Simulation summary

Cu2ZnSnSe4 [P-42m] by DFT (r2SCAN) → density ρ 5.632 g/cc, average nearest-neighbour interatomic distance 2.439 Å, length of lattice vector a 5.692 Å, lattice constant c 5.706 Å, average distance between Se and its 4 nearest neighbours 2.469 Å; vs experimental value: Cu2ZnSnSe4 (I-4): density = 5.643 g/cm³ (calculated from measured lattice parameters)
LaYSe4 [C2/m] by DFT (PBEsol) → density ρ 5.477 g/cc, average nearest-neighbour interatomic distance 2.706 Å, length of lattice vector a 17.05 Å, unit cell dimension b 4.663 Å, lattice constant c 9.322 Å, lattice parameter β (conventional cell) 117.2 deg